Computed values

formula	symmetry	method	mass that the first step takes up as Cu [%]
AcCoSi	P2₁3	r²SCAN	20.2